Simulation summary

Task: estimate the PET-OMAD-S (machine-learned potential) result for Ag5Al in P4/mmm (uniaxial [100] strain of -0.75%).
Answer: volume 16.3 A^3/atom

Task: estimate the r2SCAN meta-GGA result for half-Heusler ErPdSb.
Answer: largest atomic spin magnetic moment 2.914 μ_B

Task: estimate the DFT (PBEsol) result for LiInP in P-3m1.
Answer: min. optical phonon freq. at Γ (imag. as negative) 57.15 cm^-1

Task: estimate the RPA@r²SCAN result for Hf3ZrB4 in Cm.
Answer: formation enthalpy -0.73 eV/atom

Task: estimate the HISS result for RbLiZnF6 in P312 (fixed RbLiHgF6 cell) (remark: doubtful: a missing or small moment may come from starting with too little spin, or none).
Answer: min. optical phonon freq. at Γ (imag. as negative) -2286 cm^-1

Q: What does SevenNet-0 (machine-learned potential) give for HfPtNi2 in P4/mmm?
A: The K_0 is 178 GPa.

Task: estimate the rigid-ion Morse (force field) result for GeSiO4 in Cmmm.
Answer: volume 8.9 A^3/atom

Q: What does DFT (PBEsol) give for ScInN2 in P2/m?
A: The reciprocal of the direction-averaged inverse hole effective mass is 0.597 mₑ, the arithmetic mean of the Voigt and Reuss shear moduli is 113.3 GPa, the E_VRH is 284.7 GPa, the Hill-averaged Poisson ratio is 0.257 and the aggregate compressional wave velocity V_P is 7.271 km/s.

Q: What does r2SCAN meta-GGA give for Ge3Si5 in R3m?
A: The volume is 21.1 A^3/atom.

Q: What does DFT (PBEsol) give for LaAg3Au in Imm2?
A: The electronic density of states near the Fermi level (within about 0.4 eV) is 0.423 states/eV per atom and the maximum phonon frequency at Γ (simulation cell) is 201.6 cm^-1.

Q: What does r2SCAN meta-GGA give for tetragonal platinum(II) sulfide ([100] axis strained by -1.5%, remaining dimensions unchanged)?
A: The calculated E_g (direct) is 0.774 eV.
When unstrained PtS (tetragonal, B17, P42/mmc) is measured, the optical gap is 0.8 eV (polycrystal).

Q: What does HSE06 hybrid DFT give for CuIn3As2S2 in P-4m2 (fixed CuIn3P2S2 cell) (remark: without LO-TO splitting)?
A: The top zone-centre optical mode is 320 cm^-1.

Task: estimate the HSE06 hybrid DFT result for NiCu3Mg2 in P-3m1.
Answer: min. optical phonon freq. at Γ (imag. as negative) 49.69 cm^-1

Task: estimate the r2SCAN meta-GGA result for InB4N3P2 in Cm.
Answer: formation enthalpy -0.33 eV/atom

Q: What does PET-MAD-S 1.6 (machine-learned potential) give for BaLa2Zn3 in P4/mmm?
A: The min. optical phonon freq. at Γ (imag. as negative) is 44.44 cm^-1.

Task: estimate the r2SCAN meta-GGA result for BaAgBiSeS2 in Pm.
Answer: maximum phonon frequency at Γ (simulation cell) 241.5 cm^-1 and ΔH_mix relative to BaAgBiSe3 (P21/m) and BaAgBiS3 (P21/m) 11.77 meV/atom